Calculated properties

At the PBEsol level, monoclinic Sn₅ZnSSe₅ [Pm] (remark: doubtful: it includes the strain energy of another functional's geometry) shows an enthalpy of formation of -0.4 eV atom⁻¹.
At the PBE+U level, trigonal CaAgFeF₆ [P3̄1c] shows an enthalpy of formation of -2.9 eV atom⁻¹.
At the r²SCAN level, monoclinic NbPtTe₄ [C2/m] (remark: doubtful: it includes the strain energy of another functional's geometry) shows an enthalpy of formation of -0.3 eV atom⁻¹.
At the PBE level, monoclinic Zr₃GeSn₂ [Cm] shows an enthalpy of formation of -0.5 eV atom⁻¹.
At the PBEsol level, tetragonal HfSiGe₂ [P4̄m2] shows an enthalpy of formation of 0.4 eV atom⁻¹.
At the PBEsol level, tetragonal CoPdSi₂ [P4mm] (remark: doubtful: it includes the strain energy of another functional's geometry) shows an enthalpy of formation of -0.5 eV atom⁻¹.
At the PBE level, hexagonal DyNi₂Ga₃ [P6/mmm] shows an enthalpy of formation of -0.6 eV atom⁻¹.
At the r²SCAN level, Li2Eu [Fd-3m] shows an enthalpy of formation of 0.0 eV atom⁻¹.